Computed values

Task: estimate the DFT (r2SCAN) result for a neutral Ta antisite on the As site in TaSiAs (space group P4/nmm) (pure-element reservoirs, 24-atom supercell).
Answer: formation energy 3.2 eV

Q: What does DFT-PBEsol give for Ni2GeSi (space group P21/m)?
A: The formation energy is -0.5 eV/atom.